Computed values

At the r²SCAN level, ordered Zr0.25Ti0.75Mn2 in P3m1, trigonal shows an elastic shear modulus of 88 GPa and a modulus of elasticity in tension of 196 GPa.